Within HSE06, magnesium-doped wurtzite ZnO (50% of cation sites) with dopants filling consecutive basal planes in turn (Zn$_{24}$Mg$_{24}$O$_{48}$ supercell, zero stress, monodomain) (remark: not checked against measurements) is found to have an elastic constant C11 of 210 GPa, an elastic constant C12 of 112 GPa, an elastic constant C13 of 98 GPa, an elastic constant C33 of 183 GPa and an elastic constant C44 of 50 GPa.
Within ωB97X-D3(BJ), gaseous MoO2 (name: molybdenum dioxide) is found to have a harmonic wavenumber (mode 1 of 3 in ascending order) of 290 cm-1, a harmonic wavenumber (mode 2 of 3 in ascending order) of 990 cm-1 and a harmonic wavenumber (mode 3 of 3 in ascending order) of 1055 cm-1.
interstitial H near the interface of HfO2 on Si(001) (0.6 Å into the Si from interface 1, the upper (001) face of Si against HfO2, bonded to 1 O at charge +1, bonded to 1 Hf + 1 Si at charge -1) was studied in HISS (remark: one site in one model; shallow levels aren't counted; its depth differs with its charge), where its stable charge across the gap of Si equals 1 e.
An interstitial iron atom in diamond cubic silicon (Fd$\bar{3}$m) (charge +1, spin 3/2, about C3v symmetry, nucleus: Si with 4 Si at 2.35 to 2.39 Å and 1 Fe at 2.78 Å, 2.78 Å from the atom with the most spin, mean of 3 alike) was studied in r2SCAN on HSE06 geometries, where its net spin on the atom (in its Voronoi cell) equals -0.019 electrons.
The reaction Si-Si + H2O → Si-OH + H-Si of one molecule with one Si-Si bond in amorphous hydrogenated silicon carbide (a-SiC:H) containing 42 at.% hydrogen (Si$_{40}$C$_{44}$H$_{60}$ model) (at one 2.41 Å bond picked as typical, with the attacked Si bonded to 3 C and 1 Si, and the leaving Si to 3 C and 1 Si at angles of 100°, 104° and 118° to the bond, with the molecule beside it, before it reacts) was studied in r2SCAN+rVV10 (remark: the glass is a bond-switching model), where its distance from the attacked Si to the leaving Si equals 2.42 Å, its distance from the attacked Si to the molecule's O equals 4.57 Å, its distance from the molecule's O to the transferred H equals 0.97 Å and its distance from the leaving Si to the transferred H equals 6.25 Å.
Within a collision-limit estimate on ωB97M(2)//PBE0-D3(BJ), the gas-phase reaction GaCl3(OMe2) → GaCl3 + Me2O (remark: not checked against measurements) is found to have a log10 of an upper bound on the high-pressure rate constant in s⁻¹ (200 °C) of 6.2, a log10 of an upper bound on the high-pressure rate constant in s⁻¹ (300 °C) of 8.2 and a log10 of an upper bound on the high-pressure rate constant in s⁻¹ (400 °C) of 9.6.
The reaction Cl* + H* → HCl(g) (recombinative desorption) at two neighbouring top atoms (Ge-Cl and Ge-H) on hydrogen-passivated germanium (111) surface outside the reaction site (1.25 nm² surface cell) was studied in RPBE//r2SCAN+rVV10 (remark: not checked against measurements), where its reaction energy (to the separated products) equals 1.65 eV.
Within ωB97M-V//r2SCAN+rVV10, the reaction O-H* + Mo(cht)(CO)3 → O-Mo(CO)3(cht·H)* (Mo(cht)(CO)3 = tricarbonyl(cycloheptatriene)molybdenum) at a full inhibitor layer of butylphosphonic acid (bound by BuPO3H2 + OH* → PC4H10O3* + H2O; 3.4 per nm²), less one molecule per cell, on amorphous SiO$_2$ with 4.1 OH/nm² (1.45 nm² supercell) (remark: not checked against measurements; one patch of a glass that a learned potential made; the slab has a lower form) is found to have a transition-state energy (relative to the separated reactants) of 0.62 eV, an activation barrier (from the adsorbed state) of 1.40 eV, a shift of the transition-state energy by the inhibitor (inhibited less uninhibited surface, each at its best site) of 0.59 eV and a reaction energy (from the separated reactants to the adsorbed products) of 0.32 eV.
Within B2GP-PLYP-D3(BJ)//ωB97X-D3(BJ), the gas-phase dissociative electron attachment e⁻ + InH2(NEtMe) → InH(NEtMe) + H⁻ (remark: not checked against measurements) is found to have a thermochemical threshold energy at 0 K of 2.43 eV.
A C atom (bonded to 3 F and I) of gaseous trifluoroiodomethane (CF3I) (molecule in isolation) was studied in r2SCAN ΔSCF on r2SCAN+rVV10 geometries, where its core-level C 1s binding energy (from the vacuum level, calibrated to one measured line) equals 299.06 eV, its core-level C 1s binding-energy shift (relative to C bonded to 4 H in gaseous CH4) equals 8.22 eV, its initial-state part of the C 1s shift (relative to C bonded to 4 H in gaseous CH4) equals 8.93 eV and its final-state (screening) part of the C 1s shift (relative to C bonded to 4 H in gaseous CH4) equals -0.71 eV.
A surface O atom (bonded to H and Ga, and to Si of the adsorbate; donating an H bond to O; 0.4 Å above the adsorbate-free surface's top heavy atom) beside intact adsorbed SiH2Cl2 on amorphous InGaZnO4 with 6.9 OH per nm² (coverage 0.86 per nm²) was studied in PBEsol ΔSCF on r2SCAN+rVV10 geometries (remark: its lab check passed, but had no case like this; one small patch, and a learned potential made the glass; the surface is metastable, as it has a lower form; at best metastable, as a reacted form is lower), where its core-level O 1s binding energy (from the vacuum level of the adsorbate-free surface, calibrated to one measured line) equals 537.50 eV and its core-level O 1s binding-energy shift (relative to the substrate's own line) equals 2.86 eV.
Within r2SCAN, gold-vacancy-assisted migration of gold-site copper in fcc gold (path: the lowest for long-range travel) is found to have a migration barrier of 0.51 eV.
Within RPBE//rev-vdW-DF2, SiHN(CH$_3$)$_2$* dissociation to N(CH$_3$)$_2$* + SiH* on Si-terminated MoSi$_2$(112) (tetragonal phase) (remark: the surface itself rearranges; the top lies below the separated reactants or products) is found to have an activation barrier from the adsorbed reactant of -0.01 eV.
Within r2SCAN+rVV10, the reaction Hf(NMe2)4 → Hf(NMe2)3* + NMe2* (Hf(NMe2)4 = tetrakis(dimethylamido)hafnium) at a full inhibitor layer of bis(dimethylamino)dimethylsilane (bound by SiMe2(NMe2)2 → SiC4H12N* + C2H6N*; 1.3 per nm²) on clean (110) surface of tungsten (1.48 nm² supercell) (remark: not checked against measurements; an unconfirmed saddle; the inhibitors move aside, over an unknown barrier) is found to have a transition-state energy (relative to the separated reactants) of 1.39 eV, an activation barrier (from the adsorbed state) of 2.16 eV and a shift of the transition-state energy by the inhibitor (inhibited less uninhibited surface, each at its best site) of 4.97 eV.
Within r2SCAN, an O atom (neighbours Zn at 1.95 Å (which has 5 O), In at 2.05 Å (5 O), In at 2.05 Å (5 O); 2.61 Å from the defect) at an O vacancy holding one H (charge +1; as H on metal; the missing O was bonded to 3 In; nearest metals In at 2.0 Å, In at 2.3 Å, In at 2.5 Å, Zn at 3.6 Å and In at 3.7 Å) in amorphous In-Ga-Zn-O (In:Ga:Zn = 3:1:2) (remark: such values missed their lab check; a learned potential made the glass) is found to have a quadrupole coupling C_Q of ¹⁷O of 4.24 MHz and a field-gradient asymmetry η of 0.13.
the gas-phase dissociation TeO2Cl2⁺ → TeO2Cl⁺ (rearranged) + Cl was studied in ωB97M-V//ωB97X-D3(BJ) (remark: not checked against measurements), where its dissociation energy at 0 K equals 0.57 eV.
Within DD-RSH-CAM, an interstitial tungsten atom in GaAl$_7$N$_8$ (Cm) (ordered alloy) is found to have a distance from the W atom to its nearest neighbour, N (charge +6) of 1.79 Å, a distance from the W atom to its nearest neighbour, N (charge +5) of 1.82 Å, a distance from the W atom to its nearest neighbour, N (charge +4) of 1.98 Å, a distance from the W atom to its nearest neighbour, N (charge +3) of 2.10 Å, a distance from the W atom to its nearest neighbour, N (charge +2) of 2.08 Å and a distance from the W atom to its nearest neighbour, N (charge +1) of 2.21 Å.
Within rev-vdW-DF2, Ir(CH$_2$CHCH$_2$)$_3$ adsorbed on the Ir(111) surface precovered with 3.7 × 10^14 CH$_3$C/cm² (surface cell area 1.61 nm²) is found to have a net Bader charge on the adsorbate of -0.01 e, a work function change on adsorption of -0.56 eV and a highest harmonic wavenumber of the adsorbate of 3111 cm-1.
Within one-shot HSE06 on r2SCAN+rVV10 orbitals and geometries, a free-standing ($\bar{1}$11) slab of monoclinic (P21/c) Hf$_{0.5}$Zr$_{0.5}$O$_2$ with 8 cation layers (alternating Hf and Zr planes, 4 H$_2$O adsorbed per 44 Å² cell on each surface) (remark: not checked against measurements) is found to have an energy relative to the bulk monoclinic (P21/c) phase and free H2O at 0 K of -52.0 meV per cation.
Within LDA, antipolar orthorhombic (Pbca) Hf0.5Zr0.5O2 (clamped to the polar phase's (111) plane at +2% biaxial strain, in its own lowest orientation, one quasi-random Hf16Zr16O64 cell) (remark: not checked against measurements) is found to have an energy relative to the polar Pca21 film of -7.3 meV per formula unit.
Within r2SCAN, an H atom (neighbours In at 1.75 Å (which has 5 O), In at 1.88 Å (5 O); nearest O at 2.46 and 2.61 Å) at interstitial H (charge -1; as H on metal; nearest metals In at 1.8 Å, In at 1.9 Å, Ga at 2.8 Å, In at 3.4 Å and Ga at 3.5 Å) in amorphous In-Ga-Zn-O (In:Ga:Zn = 2:1:1) (remark: such values missed their lab check, which had only other elements; a learned potential made the glass; usually not the lowest form at this charge) is found to have a quadrupole coupling C_Q of ²H of 0.079 MHz and a field-gradient asymmetry η of 0.23.
Within HSE06, a calcium atom occupying an aluminum lattice site in sapphire (alumina) (global-minimum configuration found for each charge state) (remark: not checked against measurements) is found to have a relaxation volume (charge +1, Fermi level at the valence band top) of 13.6 Å³ and a relaxation volume (charge +1, Fermi level at the conduction band bottom) of 21.8 Å³.
Within harmonic transition-state theory on rev-vdW-DF2, the elementary step Al(CH$_3$CH(CH$_3$)O)I* → AlI* + CH$_3$CH(CH$_3$)O* over γ-TiAl(110) with Al termination (remark: this method missed its lab check on barriers) is found to have a log10 of the forward rate constant in s⁻¹ (200 °C) of 5.8, a log10 of the forward rate constant in s⁻¹ (300 °C) of 7.0, a log10 of the forward rate constant in s⁻¹ (400 °C) of 7.8 and a log10 of the backward rate constant in s⁻¹ (300 °C, per site at unit coverages) of 9.7.
Within PBE0-D3(BJ)//ωB97X-D3(BJ), the AsO + Br channel of gas-phase AsOBr dissociation (remark: not checked against measurements) is found to have a bond dissociation energy at 0 K of 2.94 eV.